LDA (VWN) gives ZrTe3 (space group P21/m) a density of states within about 0.4 eV of the Fermi level of 0.326 states/eV per atom.

r2SCAN gives In4NPSbAs (space group I-4) a lattice constant a of 5.924 Å, a lattice constant c of 11.50 Å, a density of 5.768 g/cm³ and a mean distance to the nearest neighbour of 2.381 Å.

r2SCAN gives V4WRu (space group Cmmm) (under biaxial strain of -3% in the (001) plane) a longest distance from W to its first shell of neighbours of 2.631 Å and a strain normal to the (001) plane of 2.781 %.

PBEsol predicts that ordered Ga0.25Al0.75P0.5Sb0.5 (space group R3m) has a bulk modulus of 64 GPa.

PBEsol predicts that Mg3TaN3 (space group Cmcm) (biaxially strained by +2% in the (100) plane, cell otherwise fixed) (remark: without LO-TO splitting) has a highest zone-center phonon of 833 cm⁻¹.

PBEsol predicts that CaNiCuSi (space group P-6m2) has a phonon-limited resistivity at 300 K of 10.9 μΩ cm.

RPA@r2SCAN gives YCuP2 (space group I-4m2) (remark: doubtful: it includes the strain energy of another functional's geometry) a formation energy of -0.87 eV per atom.

PBEsol gives CsCaSb (space group P4/nmm) a bulk modulus of 19 GPa.

SevenNet-0 (machine-learned potential) gives RbHgGaF6 (space group P312) an elastic constant C44 of 9.42 GPa, a Poisson's ratio (Hill average) of 0.326, a longitudinal speed of sound in a polycrystal of 2.870 km/s, a transverse speed of sound in a polycrystal of 1.460 km/s and an elastic Debye temperature of 182.3 K.

PET-OMAD-S (machine-learned potential) predicts that Ti8Al2BiSb (space group P-1) has a bulk modulus of 111 GPa.

PBEsol predicts that CsBr2 (space group C2/m) has a lowest optical phonon at the zone centre (negative if imaginary) of 14.72 cm⁻¹.

DSH predicts that BiSbOS2 (space group Ima2) has a calculated smallest direct gap of 1.846 eV.